First-principles data

| formula | space group | method | result |
|---|---|---|---|
| CdIn | P4/mmm | r2SCAN | density ρ 7.88 g/cc; cohesive energy per atom 1.70 eV per atom; electronic density of states at the Fermi level N(E_F) 0.41 per eV per atom |
| CuKLa₂S₃Te | Cmcm | r2SCAN | density ρ 4.36 g/cc; decomposition energy (negative if stable) 35 meV per atom; cohesive energy per atom 4.78 eV per atom |